First-principles data

Formula, System, Method, Remark, Additional specific resistance due to the solute [fΩ m²], Specific resistance [fΩ m²], 1 − T̄ (T̄ = mean electron transmission probability) [%], "Area-normalised Landauer conductance, G/A [×10¹⁵ S/m²]"
Ru at the Σ5 (310)[001] symmetric tilt grain boundary in fcc Ir, "sitting substitutionally on Ir positions, solute excess counted as 1.07 solute atoms per nm²", PBEsol + spin-orbit coupling + Landauer transport, the same calculation in r2SCAN missed its lab check on pure metals' clean boundaries; may not be converged, 0.008, 0.834, 62.0, 0.7427
Si at the Σ5 symmetric tilt GB in bcc W with boundary plane (310) and tilt axis [001], "interstitially segregated, 1.26 solute atoms per square nanometre", PBEsol + spin-orbit coupling + Landauer transport, the same calculation in r2SCAN missed its lab check on pure metals' clean boundaries; may not be converged, 0.010, 1.25, 50.2, 0.4018
Sn at the Σ7 (321)[-111] symmetric tilt grain boundary in bcc Mo, "substituting for Mo, 5.38 solute atoms per nm²", LAK + Landauer transport, the same calculation in r2SCAN missed its lab check on pure metals' clean boundaries; the solute changed the boundary's structure; may not be converged, 0.364, 1.17, 57.2, 0.4909
fluorine-containing Σ = 3 (112)[1-10] symmetrical tilt boundary in face-centred cubic Cu, "sitting substitutionally on Cu positions, solute excess counted as 6.39 solute atoms per nm²", PBEsol + Landauer transport, the same calculation in r2SCAN missed its lab check on pure metals' clean boundaries; the solute changed the boundary's structure; may not be converged, 0.813, 0.917, 50.9, 0.5549